DFT results

Q: What does DFT (r2SCAN) give for Ti$_{5}$Sn$_{3}$ (P6$_{3}$/mcm)?
A: The lattice parameter a is 8.039 angstrom and the c lattice constant is 5.426 angstrom.
Experimentally, Ti5Sn3 (P63/mcm) has a = 8.05, c = 5.45 Å (D8_8).